Computed values

formula & space group & system & method & result & lab value \\
\hline
CaCl2 & Pbcn & Bi substituting for Ca, 1 in 8 & LMBJ & calculated max. energy gap near EF 2.857 eV; calculated energy separation between the highest filled and lowest empty states 1.867 eV & undoped CaCl2 (Pnnm): band gap = 10.5 eV (single crystal, XPS and quantum yield) \\
MgAgCl3 & R-3 & (11-20) surface, 13.0 Å film & SOGGA & conduction band minimum below the vacuum level 4.12 eV & - \\